DFT results

[LDA] L12 Ni3Co (Pm-3m), (001) in-plane biaxial strain of +2.4%: calculated band gap Eg = 0.00 eV
[PBEsol] ruthenium tungsten nitride RuWN (Imma): calculated band gap Eg = 0.00 eV